According to r2SCAN+rVV10, rhombohedral CuAs2Cl (R3m, #160) has a minimum Cu–Cl interatomic distance of 2.33 Å and an As–As nearest-neighbor distance of 2.51 Å.
At the r2SCAN level, tetragonal FeTa3 (P4/mmm, #123) shows a stiffness matrix element C11 of 296 GPa, a stiffness matrix element C12 of 163 GPa, a stiffness matrix element C13 of 160 GPa, a stiffness matrix element C33 of 270 GPa, a stiffness matrix element C44 of 88.4 GPa and a stiffness matrix element C66 of 69.2 GPa.